DFT results

rev-vdW-DF2 predicts that the band of the Hf-Cl stretch of Cl bonded to Hf (mixed with the Hf-N stretch of NH2 bonded to Hf and Si; one mode per cell) at the reacting site after the step N-H* + HfCl4 → N-HfCl3* + HCl on amorphous Si3N4 with 4.3 NH2 and 4.3 NH per nm² (1.2 nm² cell) (remark: one small patch, and a learned potential made the glass; the product may have lower forms) has a ⟨d⟩ of the stretching bonds of 2.348 angstrom.